Simulation summary

| Compound | Symmetry | System | Theory | Shortest bond length of Sc at the dislocation core [Å] | Löwdin atomic charge of Sc at the dislocation core [e] | Core-centre distance of the minimum-energy site [Å] | Voronoi excess volume of its most favourable core site before segregation [%] |
|---|---|---|---|---|---|---|---|
| Ta (tantalum) | Im-3m | Sc solute substituting for Ta at the edge dislocation with Burgers vector 1/2⟨111⟩, Burgers vector 1/2⟨111⟩, line along ⟨112⟩, glide plane (110), one defect per 8.0 Å of line | PBEsol | 2.88 | 0.37 | 1.9 | 11.4 |